DFT results

MEAM (force field) gives Fe4CoNi3 (P4mm) (+2.4% biaxial strain in the (100) plane) a strain-induced change in total energy of 13.39 meV per atom and a direction-averaged in-plane stress σ_ip (positive for tension) of 7.554 GPa.
GFN1-xTB (tight binding) predicts that trigonal Sn₃GeSi₂ (P3m1) has an atomic volume of 27.7 A^3/atom.
GGA-PBEsol predicts that a free-standing 2D crystal of GaTlSeTe has a calculated energy band gap of 0.00 eV.
GGA-PBEsol gives hexagonal SnCs₄PBr₃ (P6̄m2) an atomic volume of 48.0 A^3/atom.
GGA-PBE predicts that monoclinic Ni₄SiGe₃ (Pm) (+0.5% uniaxial strain along [100]) has an atomic volume of 13.4 A^3/atom.
HSE06@PBE predicts that tetragonal Pb₂NaTlI₆ (P4/mmm) has a calculated lowest direct band-gap energy E_dir of 1.788 eV.
HSE predicts that trigonal Mo₂S₂SeTe (P3m1) (-2% uniaxial strain along [11-20]) has a calculated lowest direct band-gap energy E_dir of 1.052 eV.
BLYP predicts that MgTiHg6 (P-6m2) has a calculated energy band gap of 0.00 eV.